First-principles data

When a nearest-neighbor V_Al–H_i pair in AlN (lowest formation energy configuration for each q) is calculated with DD-r²SCAN (remark: not checked against measurements), the minimum eigenvalue of the elastic dipole tensor P(q = -1), electron chemical potential at the VBM (positive for a defect that expands the host) is -3.8 eV, the elastic dipole P_mid (intermediate eigenvalue, positive for outward expansion of the crystal), charge -1, E_F = VBM is 8.5 eV and the largest principal elastic dipole component, q = -1, Fermi level referenced to and set at the VBM (positive sign for lattice dilation) is 10.2 eV.
We ran RPBE on an Al_Ti center in hcp Ti (remark: the same calculation in PBEsol missed its lab check) and found that its P_min, lowest principal value of the elastic dipole tensor P_ij (P > 0 for expansion) is -1.9 eV, its intermediate eigenvalue of the elastic dipole tensor (positive for lattice expansion) is -1.9 eV and its largest eigenvalue of the defect force-dipole tensor (positive when the defect expands the lattice) is -1.0 eV.
We ran DFT-r2SCAN on a nearest-neighbor N_C–O_C pair in C in Fd-3m, no. 227 (lowest formation energy configuration for each q) and found that its minimum eigenvalue of the elastic dipole tensor P(q = -1), electron chemical potential at the VBM (positive for a defect that expands the host) is -8.1 eV, its elastic dipole P_mid (intermediate eigenvalue, positive for outward expansion of the crystal), charge -1, E_F = VBM is 18.9 eV and its largest principal elastic dipole component, q = -1, Fermi level referenced to and set at the VBM (positive sign for lattice dilation) is 27.3 eV.
When a Hf_Si center in α-quartz SiO2 (lowest formation energy configuration for each q) is calculated with DFT-HSE06 (remark: not checked against measurements), the lowest principal value of the force dipole tensor at defect charge q = 0 (positive when it dilates the crystal) is -0.2 eV, the middle principal value of the elastic dipole tensor P_ij at q = 0 (positive = expands the crystal) is 4.6 eV and the highest principal component of the elastic dipole tensor, P_max (charge state 0, positive for expansion of the host) is 9.6 eV.
We ran DFT-r2SCAN on interstitial Cu in monoclinic HfO2 in P21/c (in the lowest form on its migration path) (remark: a rival form or path lies close; the supercell may bias an open shell's anisotropy; not checked against measurements) and found that its minimum eigenvalue of the elastic dipole tensor P(q = +2), electron chemical potential at the VBM (positive for a defect that expands the host) is 1.9 eV, its elastic dipole P_mid (intermediate eigenvalue, positive for outward expansion of the crystal), charge +2, E_F = VBM is 9.4 eV and its largest principal elastic dipole component, q = +2, Fermi level referenced to and set at the VBM (positive sign for lattice dilation) is 13.5 eV.
We ran DFT-r2SCAN on a nearest-neighbor Ta_Ti–V_Ti pair in C54 TiSi2 in Fddd, no. 70 (in the lowest-energy configuration along its migration path) (remark: a rival form or path lies close; not checked against measurements) and found that its P_min, lowest principal value of the elastic dipole tensor P_ij (P > 0 for expansion) is -4.3 eV, its intermediate eigenvalue of the elastic dipole tensor (positive for lattice expansion) is -1.2 eV and its largest eigenvalue of the defect force-dipole tensor (positive when the defect expands the lattice) is -0.8 eV.
We ran DFT-HSE06 on a nearest-neighbor Sn_Ga–V_Zn pair in InGaZnO4 in P2/m, no. 10 (cation-ordered structure, lowest-energy configuration for each charge state) (remark: not checked against measurements) and found that its minimum eigenvalue of the elastic dipole tensor P(q = -1), electron chemical potential at the VBM (positive for a defect that expands the host) is 4.8 eV, its elastic dipole P_mid (intermediate eigenvalue, positive for outward expansion of the crystal), charge -1, E_F = VBM is 9.9 eV and its largest principal elastic dipole component, q = -1, Fermi level referenced to and set at the VBM (positive sign for lattice dilation) is 10.3 eV.
We ran DFT-HSE06 on a nearest-neighbor As_Si–C_Si pair in Si (lowest formation energy configuration for each q) and found that its minimum eigenvalue of the elastic dipole tensor P(q = -1), electron chemical potential at the VBM (positive for a defect that expands the host) is -17.0 eV, its elastic dipole P_mid (intermediate eigenvalue, positive for outward expansion of the crystal), charge -1, E_F = VBM is -17.0 eV and its largest principal elastic dipole component, q = -1, Fermi level referenced to and set at the VBM (positive sign for lattice dilation) is 3.7 eV.
We ran DFT-r2SCAN on an Au_Ga center in monoclinic Ga2O3 (lowest formation energy configuration for each q) (remark: not checked against measurements) and found that its lowest principal value of the force dipole tensor at defect charge q = 0 (positive when it dilates the crystal) is 5.8 eV, its middle principal value of the elastic dipole tensor P_ij at q = 0 (positive = expands the crystal) is 7.6 eV and its highest principal component of the elastic dipole tensor, P_max (charge state 0, positive for expansion of the host) is 18.3 eV.
When a nearest-neighbor N_Si–V_Si pair in 4H-SiC (in the lowest-energy configuration along its migration path) is calculated with DD-r²SCAN (remark: the supercell may bias an open shell's anisotropy; not checked against measurements), the minimum eigenvalue of the elastic dipole tensor P(q = -2), electron chemical potential at the VBM (positive for a defect that expands the host) is -21.0 eV, the elastic dipole P_mid (intermediate eigenvalue, positive for outward expansion of the crystal), charge -2, E_F = VBM is -9.6 eV and the largest principal elastic dipole component, q = -2, Fermi level referenced to and set at the VBM (positive sign for lattice dilation) is -6.5 eV.
When a nearest-neighbor Al_Ga–F_i pair in GaN (lowest formation energy configuration for each q) is calculated with DFT-HSE06 (remark: not checked against measurements), the minimum eigenvalue of the elastic dipole tensor P(q = +1), electron chemical potential at the VBM (positive for a defect that expands the host) is 7.2 eV, the elastic dipole P_mid (intermediate eigenvalue, positive for outward expansion of the crystal), charge +1, E_F = VBM is 8.8 eV and the largest principal elastic dipole component, q = +1, Fermi level referenced to and set at the VBM (positive sign for lattice dilation) is 18.6 eV.
We ran DD-r²SCAN on a Ni_Al center in corundum (Al2O3) (lowest formation energy configuration for each q) (remark: the supercell may bias an open shell's anisotropy; not checked against measurements) and found that its minimum eigenvalue of the elastic dipole tensor P(q = -1), electron chemical potential at the VBM (positive for a defect that expands the host) is 2.3 eV, its elastic dipole P_mid (intermediate eigenvalue, positive for outward expansion of the crystal), charge -1, E_F = VBM is 11.5 eV and its largest principal elastic dipole component, q = -1, Fermi level referenced to and set at the VBM (positive sign for lattice dilation) is 11.5 eV.
When interstitial Zr in hexagonal La2O3 in P-3m1 (in the lowest form on its migration path) is calculated with DFT-PBEsol (remark: not checked against measurements), the minimum eigenvalue of the elastic dipole tensor P(q = +4), electron chemical potential at the VBM (positive for a defect that expands the host) is 15.8 eV, the elastic dipole P_mid (intermediate eigenvalue, positive for outward expansion of the crystal), charge +4, E_F = VBM is 18.3 eV and the largest principal elastic dipole component, q = +4, Fermi level referenced to and set at the VBM (positive sign for lattice dilation) is 34.0 eV.
We ran DFT-r2SCAN on a nearest-neighbor Al_Si–H_i pair in β-Si3N4 (lowest formation energy configuration for each q) (remark: not checked against measurements) and found that its lowest principal value of the force dipole tensor at defect charge q = 0 (positive when it dilates the crystal) is 7.8 eV, its middle principal value of the elastic dipole tensor P_ij at q = 0 (positive = expands the crystal) is 10.5 eV and its highest principal component of the elastic dipole tensor, P_max (charge state 0, positive for expansion of the host) is 10.8 eV.
When a nearest-neighbor N_As–V_As pair in GaAs (in the lowest-energy configuration along its migration path) is calculated with DFT-PBEsol (remark: a rival form or path lies close; the same calculation in r2SCAN missed its lab check), the minimum eigenvalue of the elastic dipole tensor P(q = +1), electron chemical potential at the VBM (positive for a defect that expands the host) is -23.1 eV, the elastic dipole P_mid (intermediate eigenvalue, positive for outward expansion of the crystal), charge +1, E_F = VBM is -15.4 eV and the largest principal elastic dipole component, q = +1, Fermi level referenced to and set at the VBM (positive sign for lattice dilation) is -9.9 eV.
When a nearest-neighbor Ga_Si–H_i pair in zincblende SiGe (ordered alloy, ground-state structure in each charge state) is calculated with DFT-HSE06 (remark: not checked against measurements), the lowest principal value of the force dipole tensor at defect charge q = 0 (positive when it dilates the crystal) is 5.8 eV, the middle principal value of the elastic dipole tensor P_ij at q = 0 (positive = expands the crystal) is 6.0 eV and the highest principal component of the elastic dipole tensor, P_max (charge state 0, positive for expansion of the host) is 8.7 eV.
When a nearest-neighbor H_i–H_i pair in C-type Y2O3 (lowest formation energy configuration for each q) is calculated with DFT-r2SCAN (remark: not checked against measurements), the lowest principal value of the force dipole tensor at defect charge q = 0 (positive when it dilates the crystal) is 3.0 eV, the middle principal value of the elastic dipole tensor P_ij at q = 0 (positive = expands the crystal) is 4.2 eV and the highest principal component of the elastic dipole tensor, P_max (charge state 0, positive for expansion of the host) is 7.5 eV.
We ran DD-r²SCAN on S on O's site in monoclinic ZrO2 in P21/c (in its lowest form at each charge) (remark: the supercell may bias an open shell's anisotropy; not checked against measurements) and found that its minimum eigenvalue of the elastic dipole tensor P(q = -1), electron chemical potential at the VBM (positive for a defect that expands the host) is 0.0 eV, its elastic dipole P_mid (intermediate eigenvalue, positive for outward expansion of the crystal), charge -1, E_F = VBM is 11.1 eV and its largest principal elastic dipole component, q = -1, Fermi level referenced to and set at the VBM (positive sign for lattice dilation) is 21.6 eV.
We ran DFT-r2SCAN on a P_i center in InP (lowest formation energy configuration for each q) and found that its lowest principal value of the force dipole tensor at defect charge q = 0 (positive when it dilates the crystal) is 5.7 eV, its middle principal value of the elastic dipole tensor P_ij at q = 0 (positive = expands the crystal) is 8.8 eV and its highest principal component of the elastic dipole tensor, P_max (charge state 0, positive for expansion of the host) is 15.7 eV.
We ran DFT-r2SCAN on Cu on Al's site next to a vacancy of Al in Al in Fm-3m (in the lowest form on its migration path) (remark: a rival form or path lies close; the same calculation in PBEsol missed its lab check) and found that its P_min, lowest principal value of the elastic dipole tensor P_ij (P > 0 for expansion) is -6.8 eV, its intermediate eigenvalue of the elastic dipole tensor (positive for lattice expansion) is -5.3 eV and its largest eigenvalue of the defect force-dipole tensor (positive when the defect expands the lattice) is -4.9 eV.
When a nearest-neighbor Cl_O–H_i pair in Cu2O in Pn-3m, no. 224 (lowest formation energy configuration for each q) is calculated with HSEsol (remark: the supercell may bias an open shell's anisotropy; not checked against measurements), the minimum eigenvalue of the elastic dipole tensor P(q = +1), electron chemical potential at the VBM (positive for a defect that expands the host) is 4.6 eV, the elastic dipole P_mid (intermediate eigenvalue, positive for outward expansion of the crystal), charge +1, E_F = VBM is 5.8 eV and the largest principal elastic dipole component, q = +1, Fermi level referenced to and set at the VBM (positive sign for lattice dilation) is 10.0 eV.
When a nearest-neighbor F_O–V_Si pair in sinoite (Si2N2O) (lowest formation energy configuration for each q) is calculated with DFT-HSE06 (remark: the supercell may bias an open shell's anisotropy; not checked against measurements), the minimum eigenvalue of the elastic dipole tensor P(q = -2), electron chemical potential at the VBM (positive for a defect that expands the host) is 3.3 eV, the elastic dipole P_mid (intermediate eigenvalue, positive for outward expansion of the crystal), charge -2, E_F = VBM is 8.3 eV and the largest principal elastic dipole component, q = -2, Fermi level referenced to and set at the VBM (positive sign for lattice dilation) is 12.2 eV.
When a Cr_Co center in fluorite-type CoSi2 in Fm-3m, no. 225 is calculated with DFT-PBEsol (remark: not checked against measurements), the P_min, lowest principal value of the elastic dipole tensor P_ij (P > 0 for expansion) is 1.2 eV, the intermediate eigenvalue of the elastic dipole tensor (positive for lattice expansion) is 8.5 eV and the largest eigenvalue of the defect force-dipole tensor (positive when the defect expands the lattice) is 8.5 eV.
We ran DD-r²SCAN on Ga on Zn's site in wurtzite ZnO in P63mc (in its lowest form at each charge) (remark: not checked against measurements) and found that its minimum eigenvalue of the elastic dipole tensor P(q = +1), electron chemical potential at the VBM (positive for a defect that expands the host) is 0.2 eV, its elastic dipole P_mid (intermediate eigenvalue, positive for outward expansion of the crystal), charge +1, E_F = VBM is 1.2 eV and its largest principal elastic dipole component, q = +1, Fermi level referenced to and set at the VBM (positive sign for lattice dilation) is 1.2 eV.